Relaxed structures from a DFT study of interstitial B near the interface of Si4O5N2 on Si(001)

They can include metastable forms and reference structures, such as a clean host or a free molecule. Learned potentials proposed many of the starting structures, and made any amorphous part.

A periodic cell (BH6N22O54Si154, charge +3), relaxed in r2SCAN:
237
Lattice="11.5491 0 0 0 11.5491 0 -0.5436 -0.5228 28.8671" pbc="T T T"
O 10.916 7.285 0.152
O 0.406 11.341 0.313
O 3.319 11.264 0.341
B 4.475 5.228 0.426
Si 4.301 7.698 0.412
Si 10.308 11.412 0.496
Si 9.36 3.836 0.551
Si 4.971 11.166 0.587
Si 2.21 3.677 0.726
Si 5.4 3.155 0.899
Si 9.481 7.456 0.993
Si 2.099 7.72 1.045
Si 1.857 11.361 1.117
O 5.47 7.85 1.56
Si 9.563 1.775 1.814
Si 9.558 9.567 1.974
Si 1.75 5.611 2.067
Si 5.491 1.302 2.18
Si 1.866 1.85 2.216
Si 5.471 5.103 2.187
Si 9.382 5.513 2.209
Si 5.546 9.427 2.157
Si 1.765 9.488 2.462
Si 7.597 1.662 3.273
Si 7.585 9.538 3.346
Si 11.364 1.854 3.401
Si 7.425 5.556 3.44
Si 11.366 5.549 3.464
Si 3.695 1.668 3.644
Si 3.595 5.452 3.557
Si 11.292 9.468 3.569
Si 3.727 9.454 3.684
Si 7.492 3.592 4.749
Si 7.5 7.554 4.731
Si 11.345 7.488 4.842
Si 7.555 11.388 4.79
Si 11.35 11.45 4.815
Si 11.368 3.676 4.878
Si 3.704 7.434 4.882
Si 3.664 3.6 4.974
Si 3.662 11.341 5.019
Si 5.635 3.638 6.228
Si 9.403 3.658 6.176
Si 1.735 7.485 6.195
Si 5.636 7.511 6.198
Si 9.401 7.497 6.162
Si 1.683 11.378 6.242
Si 5.654 11.385 6.221
Si 9.444 11.405 6.19
Si 1.716 3.629 6.274
Si 1.716 9.425 7.545
Si 9.437 9.448 7.521
Si 1.723 1.714 7.625
Si 5.617 1.727 7.599
Si 9.43 1.75 7.577
Si 1.738 5.584 7.595
Si 5.639 5.587 7.569
Si 9.415 5.588 7.554
Si 5.611 9.444 7.559
Si 3.674 1.721 8.933
Si 3.691 5.605 8.928
Si 11.346 5.6 8.936
Si 3.651 9.467 8.885
Si 7.529 9.464 8.917
Si 11.353 9.452 8.904
Si 7.521 1.731 8.954
Si 11.348 1.727 8.954
Si 7.527 5.604 8.958
Si 7.516 -0.185 10.325
Si 3.678 3.65 10.267
Si -0.175 3.654 10.285
Si 7.514 3.657 10.279
Si -0.177 7.554 10.276
Si 3.658 7.564 10.265
Si 7.526 7.555 10.284
Si -0.178 11.349 10.314
Si 3.657 11.353 10.297
Si 1.76 3.636 11.64
Si 9.434 3.616 11.613
Si 5.592 3.664 11.635
Si 5.583 7.641 11.622
Si 9.456 7.592 11.633
Si 1.753 -0.19 11.697
Si 5.563 -0.18 11.676
Si 9.45 -0.179 11.681
Si 1.741 7.547 11.662
Si 9.481 5.59 12.829
Si 5.525 5.671 12.851
Si 5.559 1.745 13.022
Si 1.753 5.572 12.956
Si 1.745 1.737 13.062
Si 9.444 1.735 13.05
Si 1.803 9.445 13.089
Si 5.611 9.506 13.117
Si 9.444 9.479 13.077
Si 7.518 5.757 14.048
Si -0.22 5.426 14.254
Si 3.683 5.663 14.321
Si 7.483 1.707 14.392
Si 3.667 1.8 14.45
Si -0.162 9.415 14.412
Si -0.191 1.695 14.452
Si 3.71 9.455 14.541
Si 7.553 9.619 14.526
Si 7.311 3.842 15.286
Si -0.12 7.352 15.525
Si 7.521 7.539 15.58
Si 3.605 3.795 15.75
Si -0.177 -0.244 15.819
Si 3.737 -0.107 15.833
Si -0.259 3.607 15.832
Si 3.732 7.469 15.877
Si 7.617 -0.021 16.07
Si 9.055 3.849 16.767
Si 5.616 4.44 16.815
Si 9.482 7.076 16.783
Si 1.68 6.877 16.944
Si 1.75 0.178 17.046
H 1.718 1.676 17.022
Si 5.777 6.797 16.959
Si 1.702 4.365 17.086
Si 5.575 -0.038 17.35
N 9.28 5.421 17.407
Si 9.689 -0.034 17.501
O 8.29 2.758 17.789
O 1.362 7.852 18.226
O 5.352 10.109 18.226
O 6.038 3.954 18.353
N 9.759 7.631 18.411
O 10.24 1.135 18.537
N 5.646 1.343 18.463
O 6.285 6.978 18.505
O 9.474 10.232 18.462
Si 6.894 2.599 18.639
O 1.984 3.696 18.557
Si 9.687 6.004 18.955
Si 1.844 -0.05 19.387
O 11.123 5.437 19.447
Si 9.38 8.935 19.431
N 3.558 -0.102 19.644
O 3.407 8.665 19.567
Si 4.42 9.936 19.577
Si 1.798 8.377 19.692
Si 4.536 1.321 19.837
Si 7.126 7.068 19.896
N 1.04 1.487 19.965
Si 1.918 3.038 20.049
N 7.792 8.669 20.018
N 1.174 9.992 20.047
Si 10.861 1.33 20.053
O 7.402 2.331 20.138
N 8.469 5.923 20.125
N 3.478 2.533 20.597
O 1.342 7.101 20.673
O 7.544 -0.29 20.811
Si 0.433 5.702 20.81
O 10.37 9.019 20.764
O 5.407 9.701 20.832
O 10.578 -0.012 20.897
O 10.15 2.508 20.919
H 6.128 6.839 20.941
O 1.317 4.301 20.973
Si 7.013 9.753 21.079
Si -0.113 10.2 21.175
Si 7.048 1.193 21.268
N 5.365 1.18 21.392
Si 9.004 5.644 21.731
N 10.738 5.871 22.02
H 2.907 0.548 22.135
Si 3.875 1.648 22.115
O 8.61 4.162 22.237
Si 9.254 2.685 22.287
O 8.012 1.649 22.483
O 8.107 6.698 22.573
O 7.328 9.284 22.612
O 0.555 10.418 22.647
Si 7.24 7.83 23.318
O 5.655 7.427 23.359
O 10.172 2.5 23.598
O 3.911 2.11 23.692
H 1.397 4.971 23.68
Si 10.948 6.204 23.698
O 10.726 7.792 24.011
Si 0.998 10.92 24.145
N 0.869 5.566 24.307
O 3.222 8.083 24.295
O 2.493 -0.012 24.405
H 7.04 4.439 24.355
O 9.673 5.555 24.489
O 0.034 0.568 24.62
Si 4.711 7.545 24.662
Si 3.581 1.069 24.938
N 7.836 7.771 24.93
Si 10.499 1.702 24.956
N 0.851 9.485 25.065
N 7.12 4.987 25.202
Si 8.4 6.116 25.32
Si 10.88 8.773 25.296
O 4.944 0.312 25.38
O 4.619 6.081 25.402
O 9.788 9.948 25.431
Si 2.19 8.544 25.482
O 9.226 0.973 25.647
N 5.378 8.687 25.775
Si 1.375 5.625 25.95
O -0.477 2.782 26.012
Si 7.062 8.869 26.024
N 7.292 10.589 26.012
Si 5.756 5.22 26.193
Si 8.916 11.051 26.241
O 3.109 1.941 26.254
O 2.491 4.479 26.289
O 1.873 7.142 26.261
O 2.945 9.576 26.466
Si 5.976 -0.011 26.604
O 10.88 7.908 26.666
N 5.138 3.724 26.817
Si 3.447 3.369 26.946
N 0.046 5.287 27.011
N 8.863 6.17 26.958
Si 4.411 9.296 27.029
O 6.576 1.361 27.221
Si -0.292 3.635 27.352
Si 10.462 6.523 27.405
O 6.273 6.066 27.501
O 7.436 8.418 27.551
N 5.091 10.665 27.829
O 9.229 11.013 27.844
Si 6.171 2.782 27.879
Si 7.631 6.841 27.956
O 0.934 2.922 28.162
O 4.205 8.211 28.175
O 7.531 3.481 28.411
O 10.057 3.537 28.414
O 3.767 5.731 28.473
H 1.037 7.416 28.555
N 3.346 3.349 28.855

A periodic cell (BH6N22O54Si154, charge +3), relaxed in r2SCAN:
237
Lattice="11.5491 0 0 0 11.5491 0 -0.5436 -0.5228 28.8671" pbc="T T T"
B 1.645 5.64 0.114
O 10.887 7.398 0.247
Si 2.309 3.646 0.335
O 3.292 11.33 0.327
O 0.356 11.365 0.34
O 5.182 6 0.537
Si 10.263 11.446 0.528
Si 9.297 3.817 0.613
Si 4.65 7.523 0.578
Si 4.942 11.256 0.593
Si 2.344 7.578 0.71
Si 5.272 3.228 0.763
Si 9.398 7.491 1.04
Si 1.828 11.392 1.108
O 5.537 8.055 1.833
Si 9.509 1.793 1.867
Si 5.349 5.2 1.992
Si 9.47 9.617 1.993
Si 5.481 1.444 2.14
Si 1.83 1.994 2.127
Si 1.311 5.682 2.078
Si 9.215 5.544 2.239
Si 1.759 9.357 2.328
Si 5.483 9.651 2.275
Si 7.54 1.722 3.297
Si 11.357 1.931 3.376
Si 3.43 5.59 3.351
Si 7.228 5.611 3.425
Si 7.54 9.675 3.413
Si 11.288 9.486 3.501
Si 3.644 1.766 3.569
Si 11.101 5.671 3.604
Si 3.612 9.55 3.696
Si 7.422 3.666 4.746
Si 7.399 7.625 4.712
Si 7.523 -0.055 4.85
Si 11.341 -0.049 4.755
Si 3.591 3.736 4.848
Si 3.585 7.499 4.826
Si 11.299 3.724 4.892
Si 11.228 7.612 4.912
Si 3.57 -0.084 4.987
Si 1.624 -0.088 6.238
Si 5.571 -0.1 6.199
Si 9.439 -0.074 6.179
Si 1.683 3.718 6.23
Si 5.539 3.716 6.179
Si 9.331 3.719 6.179
Si 1.66 7.561 6.193
Si 5.526 7.562 6.161
Si 9.275 7.588 6.188
Si 5.578 5.647 7.543
Si 9.36 5.654 7.546
Si 1.662 9.503 7.534
Si 5.534 9.5 7.528
Si 9.37 9.531 7.53
Si 1.673 1.806 7.601
Si 5.538 1.802 7.564
Si 9.396 1.812 7.575
Si 1.689 5.651 7.58
Si 3.617 1.779 8.922
Si 7.458 1.785 8.918
Si 11.312 1.802 8.949
Si 3.64 5.658 8.915
Si 7.467 5.654 8.938
Si 11.299 5.655 8.922
Si 3.593 9.524 8.877
Si 7.452 9.528 8.9
Si 11.301 9.511 8.896
Si 3.624 7.617 10.249
Si 3.62 -0.141 10.287
Si 7.461 -0.126 10.306
Si 11.338 -0.14 10.299
Si 3.641 3.704 10.258
Si 7.476 3.704 10.258
Si 11.339 3.717 10.284
Si 7.487 7.609 10.258
Si 11.342 7.607 10.26
Si 1.729 3.684 11.638
Si 5.559 3.706 11.626
Si 9.395 3.662 11.601
Si 1.711 7.586 11.649
Si 9.421 7.629 11.607
Si 5.55 7.682 11.604
Si 1.719 -0.149 11.688
Si 5.524 -0.137 11.671
Si 9.409 -0.135 11.655
Si 9.461 5.635 12.818
Si 5.509 5.715 12.838
Si 5.54 1.785 13.017
Si 9.423 1.772 13.031
Si 1.743 5.618 12.953
Si 9.425 9.512 13.048
Si 1.73 1.774 13.052
Si 1.788 9.479 13.075
Si 5.594 9.538 13.104
Si 7.5 5.793 14.042
Si -0.236 5.463 14.241
Si 3.676 5.697 14.32
Si -0.208 1.719 14.433
Si 7.472 1.735 14.381
Si 3.652 1.825 14.446
Si -0.182 9.437 14.389
Si 3.697 9.472 14.53
Si 7.545 9.631 14.506
Si 7.318 3.873 15.273
Si -0.116 7.383 15.521
Si 7.529 7.56 15.591
Si 3.613 3.822 15.742
Si -0.179 -0.228 15.796
Si 3.731 -0.096 15.818
Si -0.251 3.633 15.805
Si 3.741 7.493 15.888
Si 7.63 -0.016 16.038
Si 9.076 3.871 16.742
Si 5.631 4.452 16.813
Si 9.498 7.087 16.79
Si 1.683 6.904 16.949
Si 1.744 0.163 17.04
H 1.708 1.662 17.042
Si 5.794 6.808 16.975
Si 1.708 4.387 17.07
Si 5.597 -0.055 17.301
N 9.321 5.427 17.413
Si 9.698 -0.044 17.488
O 8.325 2.755 17.744
O 5.397 10.096 18.193
O 6.072 3.945 18.341
O 1.366 7.858 18.25
N 5.679 1.339 18.394
N 9.802 7.631 18.418
O 10.267 1.119 18.521
O 1.987 3.698 18.532
O 6.33 6.951 18.519
O 9.489 10.225 18.457
Si 6.931 2.584 18.592
Si 9.748 6.003 18.96
Si 1.873 -0.07 19.383
Si 9.413 8.932 19.435
O 11.18 5.449 19.474
O 3.444 8.655 19.543
Si 4.462 9.922 19.543
N 3.595 -0.118 19.584
Si 1.838 8.369 19.712
Si 4.575 1.307 19.759
N 1.079 1.475 19.946
Si 7.181 7.035 19.908
Si 10.901 1.319 20.028
Si 1.959 3.025 20.018
N 7.831 8.641 20.025
O 7.456 2.286 20.081
N 8.542 5.904 20.139
N 1.227 9.984 20.107
N 3.526 2.512 20.532
O 1.406 7.089 20.697
O 7.602 -0.33 20.807
Si 0.505 5.684 20.834
O 10.4 9.022 20.771
O 5.443 9.686 20.806
O 10.627 -0.008 20.899
O 10.181 2.506 20.87
O 1.376 4.276 20.965
H 6.186 6.794 20.953
Si 7.046 9.724 21.078
Si 7.09 1.161 21.217
Si -0.086 10.197 21.208
N 5.409 1.136 21.301
Si 9.082 5.624 21.747
Si 3.925 1.595 22.029
H 2.926 0.521 22.05
N 10.828 5.833 22.073
Si 9.296 2.65 22.245
O 8.682 4.14 22.247
O 8.034 1.64 22.439
O 8.174 6.685 22.564
O 7.353 9.252 22.615
O 0.497 10.397 22.725
Si 7.289 7.793 23.318
O 5.704 7.392 23.369
O 10.247 2.387 23.523
O 4.033 2.007 23.6
Si 11.006 6.146 23.764
H 0.972 4.463 24.131
O 10.873 7.734 24.084
Si 1.042 10.896 24.196
O 2.577 -0.119 24.325
H 7.18 4.358 24.323
O 3.27 8.059 24.349
N 0.813 5.386 24.527
O 9.69 5.511 24.473
O 0.156 0.598 24.741
Si 4.763 7.492 24.677
Si 3.655 0.988 24.842
Si 10.523 1.68 24.939
N 7.907 7.725 24.927
N 7.181 4.94 25.15
N 0.933 9.473 25.161
Si 8.445 6.068 25.331
O 4.979 0.235 25.394
O 4.654 6.01 25.372
Si 10.973 8.724 25.369
O 9.857 9.873 25.531
O 9.27 0.905 25.607
Si 2.262 8.495 25.558
N 5.442 8.617 25.795
O 10.874 2.937 25.934
O 3.086 1.926 26.024
Si 7.125 8.818 26.016
N 7.329 10.535 26.015
Si 5.802 5.123 26.125
Si 1.466 5.538 26.103
O 1.909 7.065 26.283
Si 8.944 11.01 26.263
O 2.575 4.425 26.409
Si 5.99 -0.092 26.63
N 5.204 3.63 26.728
O 10.989 7.795 26.706
O 3.024 9.371 26.669
Si 3.534 3.21 26.909
N 8.957 6.088 26.977
Si 4.532 9.107 27.145
O 6.57 1.276 27.277
Si -0.368 3.472 27.408
O 6.357 6.001 27.391
N 0.24 5.205 27.498
Si 10.492 6.511 27.544
O 7.533 8.353 27.528
O 9.205 -0.493 27.869
Si 6.185 2.741 27.878
Si 7.668 6.771 27.936
N 5.139 10.55 27.875
O 0.809 2.545 27.986
O 4.517 7.886 28.187
O 7.547 3.45 28.388
O 10.033 3.464 28.505
H 1.218 7.817 28.45
N 3.327 2.812 28.592

A periodic cell (BH6N22O54Si154, net moment 1 μB), relaxed in r2SCAN:
237
Lattice="11.5491 0 0 0 11.5491 0 -0.5436 -0.5228 28.8671" pbc="T T T"
O 10.931 7.255 0.138
O 3.309 11.304 0.306
O 0.412 11.36 0.276
Si 9.33 3.81 0.544
Si 10.317 11.414 0.503
Si 4.442 7.548 0.574
Si 4.95 11.205 0.618
Si 2.18 3.671 0.707
O 5.009 5.922 0.676
Si 5.319 3.253 0.884
Si 9.497 7.443 0.994
Si 2.204 7.662 1
Si 1.854 11.371 1.109
O 5.521 7.987 1.736
Si 9.567 1.774 1.806
Si 9.564 9.573 1.956
Si 5.488 1.392 2.144
Si 1.786 5.605 2.051
Si 1.874 1.861 2.206
Si 9.404 5.499 2.199
Si 5.532 9.567 2.244
Si 5.542 5.125 2.25
Si 1.785 9.471 2.408
Si 7.596 1.702 3.256
Si 11.373 1.875 3.39
Si 7.608 9.611 3.362
Si 7.481 5.595 3.484
Si 11.396 5.577 3.456
Si 11.318 9.477 3.543
Si 3.706 1.722 3.635
Si 3.639 5.551 3.557
Si 3.695 9.538 3.718
Si 7.511 7.612 4.741
Si 11.364 -0.08 4.793
Si 7.499 3.613 4.762
Si 11.346 7.517 4.838
Si 7.579 11.451 4.803
Si 3.686 3.666 4.947
Si 11.383 3.702 4.865
Si 3.693 7.517 4.905
Si 3.654 11.423 5.037
Si 9.471 -0.109 6.192
Si 5.641 3.675 6.236
Si 9.421 3.684 6.179
Si 1.727 7.533 6.21
Si 9.411 7.534 6.173
Si 5.641 7.553 6.205
Si 1.678 11.426 6.249
Si 5.661 11.42 6.221
Si 1.733 3.676 6.263
Si 1.707 9.475 7.548
Si 9.445 9.486 7.524
Si 1.722 1.766 7.621
Si 5.623 1.76 7.599
Si 9.449 1.78 7.582
Si 1.736 5.625 7.595
Si 5.639 5.625 7.57
Si 9.418 5.619 7.554
Si 5.617 9.484 7.562
Si 3.677 1.75 8.929
Si 3.689 5.635 8.933
Si 11.349 5.626 8.943
Si 3.647 9.494 8.884
Si 7.537 9.495 8.923
Si 11.356 9.488 8.919
Si 7.531 1.759 8.954
Si 11.361 1.765 8.968
Si 7.53 5.629 8.961
Si -0.181 -0.164 10.333
Si 3.654 -0.169 10.296
Si 7.517 -0.158 10.335
Si -0.177 3.686 10.304
Si 3.68 3.675 10.271
Si 7.515 3.68 10.287
Si -0.18 7.587 10.285
Si 3.654 7.597 10.272
Si 7.529 7.584 10.291
Si 9.432 3.641 11.627
Si 1.766 3.654 11.646
Si 5.591 3.685 11.639
Si 9.458 7.61 11.642
Si 5.58 7.662 11.62
Si 1.758 -0.169 11.7
Si 5.558 -0.157 11.674
Si 9.448 -0.152 11.698
Si 1.74 7.562 11.667
Si 9.475 5.613 12.85
Si 5.532 5.696 12.857
Si 5.554 1.76 13.028
Si 1.748 5.586 12.97
Si 1.741 1.756 13.074
Si 9.435 1.762 13.072
Si 1.796 9.466 13.09
Si 5.608 9.527 13.121
Si 9.439 9.498 13.09
Si 7.51 5.772 14.053
Si -0.221 5.436 14.26
Si 3.686 5.674 14.316
Si 7.47 1.726 14.395
Si -0.159 9.424 14.411
Si -0.191 1.711 14.456
Si 3.668 1.815 14.451
Si 3.705 9.464 14.539
Si 7.545 9.632 14.53
Si 7.314 3.857 15.3
Si -0.134 7.365 15.533
Si 7.515 7.552 15.596
Si -0.192 -0.235 15.825
Si 3.732 -0.096 15.833
Si 3.602 3.811 15.759
Si -0.273 3.614 15.852
Si 3.722 7.476 15.878
Si 7.61 -0.009 16.076
Si 9.053 3.856 16.76
Si 5.611 4.449 16.814
Si 9.474 7.09 16.773
Si 5.764 6.801 16.949
Si 1.675 6.879 16.932
Si 1.742 0.182 17.037
H 1.722 1.68 17.055
Si 1.695 4.373 17.079
Si 5.571 -0.033 17.337
N 9.268 5.433 17.408
Si 9.671 -0.035 17.489
O 8.292 2.77 17.812
O 1.362 7.854 18.229
O 5.351 10.119 18.237
O 6.024 3.961 18.366
N 9.759 7.635 18.419
N 5.64 1.347 18.469
O 6.256 6.989 18.511
O 9.464 10.239 18.477
O 10.23 1.119 18.552
Si 6.887 2.61 18.635
O 1.985 3.71 18.568
Si 9.682 6.006 18.94
Si 1.835 -0.05 19.37
O 11.116 5.433 19.444
Si 9.375 8.935 19.427
O 3.403 8.669 19.583
Si 4.415 9.942 19.576
N 3.548 -0.101 19.653
Si 1.793 8.377 19.687
Si 4.528 1.322 19.832
Si 7.116 7.065 19.882
N 1.035 1.488 19.968
Si 1.911 3.04 20.046
N 7.786 8.665 20.021
Si 10.858 1.322 20.052
O 7.382 2.336 20.145
N 8.458 5.916 20.111
N 1.169 9.991 20.053
N 3.469 2.529 20.611
O 1.338 7.101 20.674
O 7.54 -0.293 20.816
Si 0.426 5.702 20.8
O 10.357 9.024 20.772
O 5.401 9.703 20.837
O 10.595 -0.004 20.933
O 10.138 2.502 20.911
H 6.131 6.835 20.939
O 1.303 4.298 20.982
Si 7.007 9.749 21.075
Si -0.114 10.19 21.182
Si 7.034 1.191 21.262
N 5.353 1.165 21.393
Si 8.991 5.64 21.711
N 10.718 5.882 21.996
H 2.883 0.532 22.132
Si 3.862 1.622 22.115
O 8.609 4.157 22.233
Si 9.244 2.675 22.276
O 7.995 1.648 22.481
O 8.093 6.691 22.556
O 7.323 9.281 22.611
O 0.549 10.359 22.668
Si 7.237 7.822 23.311
O 5.65 7.427 23.355
O 10.17 2.466 23.579
O 3.92 2.051 23.701
H 1.222 4.776 23.663
Si 10.937 6.202 23.671
O 10.758 7.785 24.021
N 0.847 5.522 24.236
Si 1.004 10.876 24.158
H 7.051 4.438 24.3
O 3.233 8.096 24.316
O 2.503 -0.073 24.409
O 9.659 5.551 24.45
O 0.04 0.537 24.607
Si 4.714 7.526 24.668
Si 3.591 1.007 24.947
Si 10.49 1.662 24.938
N 7.845 7.754 24.915
N 0.877 9.466 25.117
N 7.121 4.969 25.158
Si 8.399 6.097 25.306
Si 10.898 8.753 25.321
O 4.931 0.222 25.392
O 4.615 6.047 25.375
O 9.796 9.922 25.441
Si 2.198 8.486 25.527
O 9.209 0.929 25.608
N 5.388 8.631 25.798
Si 1.348 5.541 25.883
O 11.049 2.743 25.991
Si 7.069 8.831 26.027
N 7.285 10.549 26.026
O 2.437 4.343 26.082
Si 5.757 5.178 26.157
O 1.837 7.05 26.191
Si 8.908 11.021 26.25
O 3.117 1.87 26.256
Si 5.935 -0.103 26.643
O 2.957 9.372 26.636
O 10.887 7.88 26.678
N 5.115 3.695 26.764
Si 3.418 3.343 26.884
N 8.875 6.138 26.936
N 0.032 5.237 26.966
Si 4.454 9.096 27.145
O 6.469 1.294 27.27
Si -0.331 3.599 27.338
Si 10.475 6.483 27.399
O 6.298 6.004 27.462
O 7.452 8.366 27.543
O 9.227 11.016 27.841
Si 6.11 2.754 27.893
N 5.1 10.523 27.87
Si 7.645 6.789 27.952
O 0.87 2.882 28.158
O 4.386 7.857 28.163
O 7.5 3.421 28.384
O 9.991 3.541 28.359
H 1.147 7.387 28.513
N 3.285 3.374 28.767
B 3.389 4.899 28.769

A periodic cell (BH6N22O54Si154, net moment 1 μB), relaxed in r2SCAN:
237
Lattice="11.5491 0 0 0 11.5491 0 -0.5436 -0.5228 28.8671" pbc="T T T"
O 10.921 7.289 0.149
O 3.326 11.275 0.313
O 0.421 11.35 0.29
B 4.43 5.215 0.443
Si 4.334 7.652 0.394
Si 9.354 3.84 0.547
Si 10.324 11.414 0.504
Si 4.976 11.174 0.596
Si 2.243 3.688 0.736
Si 5.39 3.184 0.888
Si 9.487 7.456 1.004
Si 2.144 7.691 1.058
Si 1.87 11.37 1.112
O 5.516 7.862 1.515
Si 9.575 1.781 1.8
Si 9.567 9.573 1.967
Si 1.775 5.6 2.087
Si 5.552 9.433 2.133
Si 5.506 1.321 2.154
Si 1.89 1.859 2.207
Si 5.383 5.1 2.208
Si 9.366 5.511 2.21
Si 1.784 9.489 2.44
Si 7.603 1.671 3.259
Si 7.585 9.543 3.335
Si 11.38 1.865 3.389
Si 7.383 5.553 3.417
Si 11.363 5.565 3.458
Si 3.718 1.699 3.637
Si 3.584 5.501 3.622
Si 11.312 9.466 3.559
Si 3.742 9.466 3.677
Si 7.483 3.606 4.738
Si 7.49 7.55 4.714
Si 11.334 7.496 4.843
Si 7.56 11.399 4.774
Si 11.359 11.46 4.793
Si 11.364 3.687 4.867
Si 3.679 7.481 4.922
Si 3.652 3.624 4.983
Si 3.673 11.368 4.997
Si 5.632 3.649 6.227
Si 9.396 3.659 6.166
Si 1.713 7.516 6.217
Si 5.636 7.53 6.202
Si 9.39 7.504 6.159
Si 1.692 11.392 6.225
Si 5.659 11.394 6.211
Si 9.453 11.409 6.175
Si 1.706 3.634 6.279
Si 9.408 5.593 7.546
Si 1.694 9.456 7.548
Si 9.431 9.458 7.516
Si 1.71 1.722 7.622
Si 5.617 1.736 7.59
Si 9.43 1.752 7.57
Si 1.728 5.598 7.593
Si 5.636 5.6 7.564
Si 5.614 9.461 7.558
Si 3.671 1.728 8.923
Si 3.685 5.614 8.926
Si 11.34 5.605 8.937
Si 3.64 9.477 8.875
Si 7.53 9.477 8.922
Si 11.342 9.469 8.914
Si 7.521 1.736 8.951
Si 11.344 1.728 8.961
Si 7.524 5.609 8.957
Si 7.511 -0.176 10.334
Si -0.184 3.66 10.29
Si 3.676 3.655 10.264
Si 7.511 3.661 10.282
Si -0.186 7.567 10.278
Si 3.65 7.579 10.261
Si 7.525 7.566 10.286
Si 3.649 11.361 10.291
Si 11.352 11.36 10.334
Si 1.76 3.638 11.636
Si 9.429 3.624 11.62
Si 5.587 3.67 11.634
Si 5.575 7.648 11.615
Si 9.454 7.595 11.638
Si 1.752 -0.187 11.694
Si 5.552 -0.172 11.673
Si 9.438 -0.169 11.701
Si 1.737 7.547 11.66
Si 9.473 5.598 12.844
Si 5.529 5.682 12.851
Si 5.553 1.747 13.026
Si 1.746 5.571 12.963
Si 1.737 1.742 13.066
Si 9.431 1.75 13.069
Si 1.794 9.451 13.088
Si 5.606 9.512 13.12
Si 9.435 9.482 13.09
Si 7.507 5.763 14.047
Si -0.222 5.428 14.253
Si 3.685 5.663 14.311
Si -0.192 1.702 14.45
Si 7.468 1.72 14.393
Si 3.666 1.805 14.445
Si -0.161 9.415 14.409
Si 3.704 9.453 14.537
Si 7.544 9.62 14.528
Si 7.316 3.853 15.298
Si -0.133 7.356 15.529
Si 7.517 7.54 15.594
Si -0.188 -0.24 15.822
Si 3.735 -0.104 15.829
Si -0.273 3.607 15.844
Si 3.603 3.802 15.754
Si 3.725 7.466 15.875
Si 7.614 -0.015 16.072
Si 9.057 3.857 16.758
Si 5.612 4.442 16.812
Si 9.477 7.084 16.774
Si 1.677 6.874 16.929
Si 1.747 0.181 17.032
H 1.727 1.679 17.04
Si 5.769 6.794 16.954
Si 1.694 4.369 17.07
Si 5.577 -0.037 17.332
N 9.276 5.429 17.415
Si 9.678 -0.03 17.486
O 8.295 2.765 17.8
O 1.369 7.847 18.228
O 5.355 10.115 18.232
O 6.029 3.956 18.363
N 9.764 7.638 18.415
O 10.236 1.133 18.54
N 5.649 1.344 18.461
O 6.27 6.981 18.514
O 9.473 10.244 18.474
Si 6.895 2.606 18.629
O 1.977 3.712 18.559
Si 9.691 6.01 18.946
Si 1.842 -0.046 19.366
Si 9.382 8.94 19.424
O 11.124 5.441 19.455
N 3.555 -0.098 19.646
O 3.408 8.672 19.58
Si 4.421 9.944 19.574
Si 1.798 8.38 19.685
Si 4.537 1.325 19.822
Si 7.128 7.07 19.888
Si 10.861 1.333 20.045
N 1.04 1.493 19.965
Si 1.917 3.044 20.038
N 7.792 8.673 20.017
N 1.173 9.995 20.042
O 7.397 2.338 20.137
N 8.476 5.928 20.125
N 3.479 2.538 20.589
O 1.346 7.107 20.678
O 7.546 -0.285 20.813
Si 0.437 5.706 20.81
O 10.367 9.027 20.767
O 5.408 9.709 20.834
O 10.583 -0.003 20.904
O 10.151 2.509 20.92
H 6.143 6.841 20.946
O 1.321 4.304 20.979
Si 7.015 9.757 21.074
Si -0.111 10.205 21.168
Si 7.046 1.2 21.26
N 5.364 1.18 21.383
Si 9.01 5.651 21.727
N 10.743 5.876 22.021
H 2.902 0.552 22.121
Si 3.873 1.648 22.1
O 8.617 4.168 22.237
Si 9.255 2.688 22.286
O 8.008 1.657 22.479
O 8.115 6.706 22.57
O 7.333 9.291 22.608
O 0.559 10.419 22.642
Si 7.247 7.836 23.316
O 5.662 7.435 23.35
O 10.169 2.5 23.6
O 3.916 2.108 23.674
H 1.373 4.935 23.682
Si 10.955 6.207 23.699
O 10.739 7.795 24.013
Si 1.005 10.924 24.139
N 0.877 5.567 24.298
O 3.233 8.086 24.281
O 2.502 -0.01 24.384
H 7.066 4.435 24.352
O 9.675 5.56 24.48
O 0.045 0.577 24.609
Si 4.721 7.548 24.66
Si 3.591 1.07 24.927
N 7.845 7.78 24.923
Si 10.509 1.708 24.962
N 0.861 9.49 25.057
N 7.128 5.001 25.186
Si 8.407 6.124 25.321
Si 10.89 8.778 25.299
O 4.951 0.309 25.365
O 4.63 6.081 25.384
O 9.799 9.954 25.423
Si 2.202 8.548 25.472
O 9.239 0.97 25.644
N 5.385 8.69 25.767
Si 1.387 5.62 25.946
O -0.463 2.788 26.01
Si 7.066 8.873 26.023
N 7.299 10.591 26.001
O 3.104 1.945 26.223
Si 5.762 5.216 26.187
O 1.879 7.143 26.238
Si 8.922 11.05 26.248
O 2.498 4.47 26.262
O 2.96 9.588 26.44
Si 5.978 -0.011 26.603
O 10.895 7.916 26.667
N 5.151 3.716 26.777
Si 3.462 3.365 26.942
N 0.053 5.293 26.998
N 8.878 6.185 26.95
Si 4.415 9.292 27.033
O 6.586 1.362 27.196
Si -0.287 3.642 27.363
Si 10.476 6.529 27.411
O 6.294 6.077 27.474
O 7.446 8.421 27.544
N 5.1 10.657 27.821
O 9.24 11.003 27.84
Si 6.158 2.776 27.882
Si 7.645 6.845 27.961
O 4.179 8.183 28.139
O 0.926 2.937 28.177
O 7.535 3.468 28.385
O 10.036 3.561 28.385
O 3.821 5.705 28.427
H 1.068 7.365 28.568
N 3.342 3.323 28.802
